{"compound": "nitrided SiO2 on the polar faces of 4H-SiC", "system": "O atom (bonded to 3 Si at 1.75 to 1.83 Å; 4.5 Å from the defect's centre; 3.3 Å into the amorphous SiO2 from the interface at the Si face (0001) of 4H-SiC) at an O vacancy (charge +2; 5.4 Å into the amorphous SiO2 from the interface at the Si face (0001) of 4H-SiC) in a stack", "method": "HSE", "remark": "one small model of the interface; atoms move off their sites", "q_O (IAO, ground state) [e]": -0.82}
{"compound": "o-Hf0.5Zr0.5O2(100) on a-SiO2", "system": "O atom (bonded to 1 Si at 1.67 Å, 1 Zr at 2.03 Å and 1 Hf at 2.32 Å; 2.0 Å from the defect's centre; 0.1 Å into the amorphous SiO2 from the interface) at an O vacancy (charge 0; 0.3 Å into the orthorhombic Hf0.5Zr0.5O2 from the interface) in a stack", "method": "HSE", "remark": "one small model of the interface; the alloy is an ordered stand-in", "q_O (IAO, ground state) [e]": -0.83}
{"compound": "Si(001)–HfSiO4 interface", "system": "O atom (bonded to 3 Hf at 2.02 to 2.33 Å; 2.8 Å into the amorphous HfSiO4 from the interface) in a stack", "method": "HSE", "remark": "one small model of the interface", "q_O (IAO, ground state) [e]": -0.82}
{"compound": "SiO2 on InGaZnO4 (both amorphous)", "system": "O atom (bonded to 2 Si at 1.61 to 1.64 Å with an angle of 140°; 1.9 Å into the amorphous SiO2 from the interface) in a stack", "method": "HSE", "remark": "one small model of the interface", "q_O (IAO, ground state) [e]": -0.91}
{"compound": "La2O3 on SiO2 (both amorphous)", "system": "O atom (bonded to 4 La at 2.31 to 2.61 Å; 6.1 Å into the amorphous La2O3 from the interface) in a stack", "method": "HSE", "remark": "one small model of the interface", "q_O (IAO, ground state) [e]": -0.74}
{"compound": "HfO2 on In3GaZn2O8 (both amorphous)", "system": "O atom (bonded to 3 Hf at 2.08 to 2.17 Å; 0.8 Å into the amorphous HfO2 from the interface) in a stack", "method": "HSE", "remark": "one small model of the interface", "q_O (IAO, ground state) [e]": -0.78}
{"compound": "HfO2 on Al2O3 (both amorphous)", "system": "O atom (bonded to 1 Al at 1.77 Å and 2 Hf at 2.03 to 2.17 Å; 0.2 Å into the amorphous Al2O3 from the interface) in a stack", "method": "HSE", "remark": "one small model of the interface", "q_O (IAO, ground state) [e]": -0.79}
{"compound": "SiO2 on the polar faces of GaN", "system": "O atom (bonded to 2 Si at 1.63 to 1.65 Å with an angle of 140°; 3.2 Å from the defect's centre; 2.3 Å into the amorphous SiO2 from the interface at the Ga face (0001) of GaN) at an O vacancy (charge 0; 4.4 Å into the amorphous SiO2 from the interface at the Ga face (0001) of GaN) in a stack", "method": "HSE", "remark": "one small model of the interface", "q_O (IAO, ground state) [e]": -0.91}
{"compound": "HfO2 on InGaZnO4 (both amorphous)", "system": "O atom (bonded to 3 Hf at 2.10 to 2.14 Å; 5.7 Å into the amorphous HfO2 from the interface) in a stack", "method": "HSE", "remark": "one small model of the interface", "q_O (IAO, ground state) [e]": -0.79}
{"compound": "m-HfO2(001)/a-SiO2 heterostructure", "system": "O atom (bonded to 3 Hf at 2.04 to 2.14 Å; 1.8 Å into the monoclinic HfO2 from the interface) in a stack", "method": "HSE", "remark": "one small model of the interface", "q_O (IAO, ground state) [e]": -0.76}
{"compound": "SiO2/Si(001) (model 4)", "system": "O atom (bonded to 2 Si at 1.62 Å with an angle of 125°; 7.5 Å into the amorphous SiO2 from the interface) in a stack", "method": "HSE", "remark": "one small model of the interface", "q_O (IAO, ground state) [e]": -0.93}
{"compound": "Al2O3 on In3GaZn2O8 (both amorphous)", "system": "O atom (bonded to 1 Ga at 1.81 Å, 1 Zn at 1.87 Å and 1 In at 2.15 Å; 4.9 Å from the defect's centre; 1.8 Å into the amorphous In3GaZn2O8 from the interface) at an O vacancy (charge 0; 0.1 Å into the amorphous In3GaZn2O8 from the interface) in a stack", "method": "HSE", "remark": "one small model of the interface; not converged with the cell's size", "q_O (IAO, ground state) [e]": -0.99}